{"compound": "BaScP", "space_group": "P4/nmm", "method": "r2SCAN+rVV10", "volume [Å³ per atom]": 31}
{"compound": "K3NbS4", "space_group": "Pnma", "system": "(001) surface, ending in S over 2 K", "method": "r2SCAN+rVV10", "tensile surface stress averaged over directions [N/m]": 0.5}